With DFT-r2SCAN, we obtain for an In atom (bonded to 5 O; 2.54 Å from the defect) at interstitial H (charge -1; as a hydroxyl; nearest metals Zn at 2.3 Å, In at 2.5 Å, In at 2.6 Å, In at 3.0 Å and Ga at 3.5 Å) in low-density amorphous structure of InGaZnO4 at 5.53 grams per cubic centimetre (remark: not checked against measurements; a learned potential made the glass; metals trap two of the electrons, and in HSE06 such forms are almost never as stable as charge +1; includes a lasting rearrangement of the glass; without the cell's charged background, about 0.2 eV higher per unit of positive charge; with the core hole its sign may differ) a ΔEB(In 1s, initial state) with respect to the pristine-film In average of -0.12 eV and a defect-induced initial-state shift in the In 1s binding energy of the same atom of -0.51 eV.
With transition-state theory on HSE06-D3(BJ)//r²SCAN+rVV10 with a CCSD(T) cluster correction, we obtain for the etch step (*O)SiF3 + ClF3(g) → *OClF2 + SiF4(g) (ClF3 breaking the last Si-O back bond; once the site has reacted with 1 HF) on amorphous SiO2 with an areal fluorine density of 4.1 atoms/nm² (reaction site: Si, initial bonds to F: 1.56, 1.57 and 1.57 Å, to O: 1.61 Å, bond broken: 1.61 Å, cell area: 1.45 nm²) (remark: r2SCAN+rVV10 missed its lab check on barriers; a lower path may exist; one patch of a glass that a learned potential made; one site of one small amorphous model; the surface is metastable, as it has a lower form) a log₁₀[r(1 Torr, 25 °C)/s⁻¹] for reaction from the gas phase (r per free site) of -8.5, a log₁₀[r(1 Torr, 250 °C)/s⁻¹] for reaction from the gas phase (r per free site) of -4.9, a log₁₀[r(1 Torr, 600 °C)/s⁻¹] for reaction from the gas phase (r per free site) of -2.7, a log₁₀ of the surface reaction rate constant k (s⁻¹) from the adsorbed state at 25 °C of 0.4 and a log₁₀ of the surface reaction rate constant k (s⁻¹) from the adsorbed state at 250 °C of 4.8.